crystal; system; functional; remark; result
a single Co adatom on Pt(111); unreacted with the surface; r2SCAN+rVV10; "this method missed its lab check; includes a change of the slab's own moment; the program warned about an electronic state"; binding energy against the free atom (positive if bound) 4.15 eV
bare amorphous InGaZnO4; "N atom (bonded to 2 C and Si, and to Zn of the surface; one of 2 alike) of intact adsorbed SiMe2(NMe2)2, coverage 0.86 per nm²"; HSE06 ΔSCF on r2SCAN+rVV10 geometries; "its lab check passed, but had no case like this; one small patch, and a learned potential made the glass"; core-level N 1s binding energy (from the vacuum level of the adsorbate-free surface, calibrated to one measured line) 405.92 eV
WSi2; (210) surface, C11b structure, unreconstructed, vicinal to (110); r2SCAN+rVV10 on rescaled PBEsol geometries; not checked against measurements; surface energy 2.9 J/m²
α-cristobalite SiO2(101) with 4.9 single silanols per nm²; "C atom (in C2H6Ga; bonded to 3 H and Ga; one of 2 alike) of the adsorbed product of the step O-H* + GaMe3 → O-GaMe2* + CH4, coverage 0.61 per nm²"; r2SCAN+rVV10; the product may have lower forms; "bond length C-H 1.09 Å; bond length C-Ga 1.94 Å; height above the adsorbate-free surface's top heavy atom 1.7 Å"
an O vacancy near the interface of amorphous Al2O3 on amorphous InGaZnO4; 3.9 Å into the amorphous InGaZnO4 from interface 2, at a site bonded to 3 Ga + 1 Zn, Fermi level at the VBM of amorphous InGaZnO4, against O2 molecules; HSE06; "one site in one model; not checked against measurements"; formation energy (charge 0) 4.01 eV
rocksalt (RS) AlN supercell with substitutional doping of 8.33 Zn per 100 cations and 8.33 O per 100 anions; zero stress, one Al44Zn4N44O4 special quasirandom structure (SQS); r2SCAN+rVV10; -; volume per cation site 16.69 Å³
In-Ga-Zn oxide (amorphous, 1:1:2 metal atomic ratio); Zn atom (bonded to 4 O at 1.89 to 2.22 Å), quenched structure 5, no defects; r²SCAN; "such values missed their lab check; a learned potential made the glass; the sign means little, as η is near 1"; "quadrupole coupling C_Q of ⁶⁷Zn -29.4 MHz; field-gradient asymmetry η 0.95"
hydroxylated α-Al2O3(0001), with 15.3 bridging OH per nm²; "band of the bend of OH bonded to two Al (the 2nd highest in wavenumber of 3 such; 2 modes per cell) at the reacting site before the step O-H* + SiMe2(NMe2)2 → O-SiMe2(NMe2)* + HNMe2, 1.4 nm² cell"; rev-vdW-DF2; "such values missed their lab check in r2SCAN+rVV10; less sure, as it couples to atoms that were held"; harmonic wavenumber (intensity-weighted mean) 791 cm-1